Computed values

When V_O+H near the SiO2/Si0.75Ge0.25(110) interface, with the Si0.75Ge0.25 strained to Si (0.3 Å into the amorphous SiO2 from interface 1) is calculated with DFT (r2SCAN) (remark: one site in one model; the same calculation in HSE06 missed its lab check), the energy of the +1/0 transition level relative to the valence-band edge of Si0.75Ge0.25 is 0.13 eV and the energy of the 0/-1 transition level relative to the valence-band edge of Si0.75Ge0.25 is 0.55 eV.